formula; space group; theory; cell volume per atom [Å³/atom]
BaHfS3; R-3; DFT-r2SCAN; 26.8